DFT results

Calculations on Ni₂SbTe [No. 187] with r2SCAN meta-GGA yield a ΔEf of -0.2 eV atom⁻¹.
With r2SCAN meta-GGA, we obtain for Gd₂PtAl₆Si₄ [No. 166] a ΔEf of -0.6 eV atom⁻¹.
Calculations on Ca4Nb2O9 [P-3c1] with r2SCAN meta-GGA yield a ΔEf of -3.2 eV atom⁻¹.
Calculations on Sc₂BiTe [No. 194] with r2SCAN+rVV10 yield a ΔEf of -1.1 eV atom⁻¹.
With r2SCAN meta-GGA, we obtain for TaMo3Ga2C2 [P3m1] a ΔEf of -0.2 eV atom⁻¹.
With HSE06+D3, we obtain for Pb₂Sb₂Te₅ [No. 164] a ΔEf of -0.3 eV atom⁻¹.
Calculations on CsAg₂Te₃ [No. 11] with r2SCAN+rVV10 yield a ΔEf of -0.4 eV atom⁻¹.
Calculations on Sc₃ZnN [No. 221] with r2SCAN meta-GGA yield a ΔEf of -1.1 eV atom⁻¹.
Calculations on Cu5Au [Cmmm] with r2SCAN+rVV10 yield a ΔEf of 0.0 eV atom⁻¹.
Calculations on Cd₃Se₂S [No. 9] with r2SCAN meta-GGA yield a ΔEf of -0.8 eV atom⁻¹.
With r2SCAN meta-GGA, we obtain for Sc3RhZn2 [P-3m1] a ΔEf of -0.6 eV atom⁻¹.
With r2SCAN+rVV10, we obtain for La₅AgSe₈ [No. 82] a ΔEf of -2.1 eV atom⁻¹.